First-principles data

crystal & system & theory & remark & transition level above valence band of InP (+3/+2) [eV] \\
\hline
V_In near the Al$_{2}$O$_{3}$/In-terminated InP(001) interface & InP side of interface 1 (upper cation-terminated (001) face, against Al$_{2}$O$_{3}$), 1.2 Å deep, coordinated by 2 O + 2 P & r2SCAN & one site in one model; a metastable level in HSE06; the defect moves or rebonds away from this site; a charge may be bound only by the small cell; the same calculation in HSE06 missed its lab check & 0.39 \\